DFT results

[DFT (PBE)] ordered Mg0.5Zn0.5O, slab cut parallel to the (110) plane, ~8 Å thick ({100} of the parent cubic lattice): ionization potential (IP) = 4.5 eV
[DFT (PBEsol)] trigonal Cd2PCl (11-20) (P3m1, #156), d_slab = 4.3 Å: ionization potential (IP) = 5.7 eV
[HSE06+D4] rhombohedral InCuPI (11-20) (R3m, #160), d_slab = 18.6 Å: ionization potential (IP) = 5.5 eV
[PBE+D3(BJ)] LaAgZnAs2 (P3m1), (11-20) surface, 8.6 Å film: ionization potential (IP) = 3.8 eV
[HSEsol] monoclinic PtHfSSe3 (Pm, #6), atomically thin sheet, 2-layer-thick film (remark: doubtful): ionization potential (IP) = 5.7 eV
[DFT-LDA] SrTiNi2Sb2 (R3m), (11-20) surface, 4.3 Å film: ionization potential (IP) = 3.5 eV
[DFT (PBEsol)] ilmenite SnCdO3 (0001), d_slab = 20.0 Å: ionization potential (IP) = 6.4 eV
[DFT (PBE)] orthorhombic ordered InSe0.5S0.5 (100) (Pmn21, #31), d_slab = 6.1 Å: ionization potential (IP) = 5.3 eV
[DFT (PBE)] trigonal AlGaSc2N4 (11-20) (P3m1, #156), d_slab = 6.6 Å: ionization potential (IP) = 4.3 eV
[DFT (PBEsol)] scheelite-type CaMoO4 (I41/a), (001) surface, 11.6 Å film: ionization potential (IP) = 7.5 eV
[HSE06@PBE] cubic MgCaGe (110) (F-43m, #216), d_slab = 9.6 Å: ionization potential (IP) = 3.8 eV
[DFT (PBEsol)] rhombohedral Ca2NI (11-20) (R-3m, #166), d_slab = 7.5 Å: ionization potential (IP) = 3.5 eV